{"compound": "Fe7O10", "space_group": "C2/m", "method": "r2SCAN+U", "average volume per atom [A^3/atom]": 11}
{"compound": "MgZrIr2", "space_group": "Fm-3m", "method": "r2SCAN", "net magnetic moment μ [Bohr magnetons per atom]": 0.0}
{"compound": "Ni4Mn4Li3Ge4", "space_group": "P-43m", "method": "r2SCAN", "crystallographic density Dx [g/cm³]": 6.66, "cohesive energy [eV per atom]": 3.79, "N(EF) [per eV per atom]": 0.26}
{"compound": "Hf3Ni2Sn3", "space_group": "Amm2", "method": "PBE", "average volume per atom [A^3/atom]": 20}
{"compound": "ErPdAl", "space_group": "P-62m", "method": "PBE", "E_form [eV per atom]": -0.9}
{"compound": "HfRb2S3", "space_group": "P63/mcm", "method": "HSE06", "calculated E_gap [eV]": 1.9}
{"compound": "Th5Gd2O13", "space_group": "P1", "method": "r2SCAN", "crystallographic density Dx [g/cm³]": 9.20, "signed distance to the hull of all other phases (positive above) [meV per atom]": 46}
{"compound": "Rb2RhF6", "space_group": "P-3m1", "method": "r2SCAN", "crystallographic density Dx [g/cm³]": 4.45, "signed distance to the hull of all other phases (positive above) [meV per atom]": -104, "cohesive energy [eV per atom]": 3.82}